First-principles data

Calculations on YCrF6 (space group R-3) with DFT (r2SCAN) (remark: doubtful: the cell's symmetry or starting geometry may have kept it from a lower structure) yield a lowest optical phonon at the zone centre (negative if imaginary) of -29.55 cm⁻¹.
With DFT (PBEsol), we obtain for tetragonal HfGeO₄ (space group I4₁/a) (+2.4% biaxial strain parallel to (001)) a lowest optical phonon at the zone centre (negative if imaginary) of 135.4 cm⁻¹, a mean electronic relative permittivity of 4.841, a long-wavelength refractive index (mean over directions) of 2.200 and a birefringence (extraordinary less ordinary index) of -0.083.
Calculations on cubic InNiSn (space group F-43m) with hybrid DFT (HSE06) yield a lowest optical phonon at the zone centre (negative if imaginary) of 140.6 cm⁻¹.
With DFT (PBEsol), we obtain for ScGaAlN3 (space group P63mc) a lowest optical phonon at the zone centre (negative if imaginary) of 62.15 cm⁻¹, a mean electronic relative permittivity of 5.923, a mean lattice thermal conductivity at 300 K of 63.44 W/(m K), a lattice thermal conductivity across the c axis at 300 K of 79.52 W/(m K), a lattice thermal conductivity along the c axis at 300 K of 31.25 W/(m K) and a mean lattice thermal conductivity at 300 K with a single isotope of each element of 65.15 W/(m K).
Calculations on trigonal ZrTiSnS₆ (space group P3m1) (uniaxial strain ε = +1% along [11-20]) with HSE06+D3(BJ) yield a lowest optical phonon at the zone centre (negative if imaginary) of 29.84 cm⁻¹.
With DFT (r2SCAN), we obtain for tetragonal RbMg₄Sb₃ (space group P4/mmm) (at 2 GPa) a lowest optical phonon at the zone centre (negative if imaginary) of 56.39 cm⁻¹.
With SOGGA, we obtain for tetragonal In₄AsPSb₂ (space group I-4) (uniaxial strain ε = +2% along [001]) a lowest optical phonon at the zone centre (negative if imaginary) of 41.92 cm⁻¹.
With DFT (r2SCAN), we obtain for MgSc2Cd (space group P4/mmm) (on the lattice of MgSc2In) a lowest optical phonon at the zone centre (negative if imaginary) of 120.1 cm⁻¹.
Calculations on hexagonal Ti₆GaAs₂ (space group P-62m) with DFT (PBEsol) yield a lowest optical phonon at the zone centre (negative if imaginary) of 117.7 cm⁻¹.
Calculations on hexagonal ordered Na₀.₅Li₀.₅O (space group P6₃/mmc) with SevenNet-0 (machine-learned potential) yield a lowest optical phonon at the zone centre (negative if imaginary) of 93.36 cm⁻¹.
With PET-MAD-S 1.6 (machine-learned potential), we obtain for LuYTl2Te3S (space group Pm) a lowest optical phonon at the zone centre (negative if imaginary) of 25.50 cm⁻¹.
Calculations on cubic Nb₃Rh (space group Pm-3n) with DFT (PBEsol) yield a lowest optical phonon at the zone centre (negative if imaginary) of 107.8 cm⁻¹.
With DFT (PBEsol), we obtain for L12 Pt₃In (+0.8% biaxial strain parallel to (111)) a lowest optical phonon at the zone centre (negative if imaginary) of 98.82 cm⁻¹.
Calculations on orthorhombic ordered Mo₀.₂₅W₀.₇₅ (space group Immm) (-1% biaxial strain parallel to (010)) with hybrid DFT (HSE06) yield a lowest optical phonon at the zone centre (negative if imaginary) of 138.4 cm⁻¹.
With PET-OMAD-S (machine-learned potential), we obtain for tetragonal ScSi₂TaO₈ (space group I-4) a lowest optical phonon at the zone centre (negative if imaginary) of 194.3 cm⁻¹, a mean lattice thermal conductivity at 300 K of 10.21 W/(m K), a lattice thermal conductivity across the c axis at 300 K of 11.97 W/(m K), a lattice thermal conductivity along the c axis at 300 K of 6.701 W/(m K) and a mean lattice thermal conductivity at 300 K with a single isotope of each element of 10.23 W/(m K).
Calculations on ZnAl2GeN4 (space group Pm) with DFT (r2SCAN) yield a lowest optical phonon at the zone centre (negative if imaginary) of 143.1 cm⁻¹, a mean electronic relative permittivity of 4.901 and a long-wavelength refractive index (mean over directions) of 2.214.
With DFT (r2SCAN), we obtain for rhombohedral ordered GaP₀.₅Sb₀.₅ (space group R3m) (keeping the In₂PSb lattice) a lowest optical phonon at the zone centre (negative if imaginary) of 45.29 cm⁻¹.
Calculations on KLiCu2Br4 (space group I222) (+1% uniaxial strain along [010]) with DFT (r2SCAN) yield a lowest optical phonon at the zone centre (negative if imaginary) of 34.80 cm⁻¹.
With DFT (r2SCAN), we obtain for monoclinic LuAlNb₂O₈ (space group Cm) a lowest optical phonon at the zone centre (negative if imaginary) of 86.36 cm⁻¹, a mean electronic relative permittivity of 4.027 and a long-wavelength refractive index (mean over directions) of 2.007.
With DFT (r2SCAN), we obtain for tetragonal LuSc₃S₄F₄ (space group I4mm) (+0.75% biaxial strain parallel to (110)) a lowest optical phonon at the zone centre (negative if imaginary) of 88.47 cm⁻¹.
Calculations on LiCaCoH6 (space group F-43m) with MACE-MPA-0 (machine-learned potential) yield a lowest optical phonon at the zone centre (negative if imaginary) of 163.8 cm⁻¹.
Calculations on orthorhombic SrPtO₃ (space group Cmcm) with DFT (r2SCAN) yield a lowest optical phonon at the zone centre (negative if imaginary) of 106.9 cm⁻¹, a mean electronic relative permittivity of 6.584 and a long-wavelength refractive index (mean over directions) of 2.566.
With GAM, we obtain for tetragonal ordered Rb₀.₅K₁.₅S (space group P-4m2) (keeping the CsK₃S₂ lattice) a lowest optical phonon at the zone centre (negative if imaginary) of 53.59 cm⁻¹.
Calculations on BaCuSn3 (space group I4mm) (-0.5% biaxial strain in the (100) plane) with hybrid DFT (HSE06) yield a lowest optical phonon at the zone centre (negative if imaginary) of 62.14 cm⁻¹.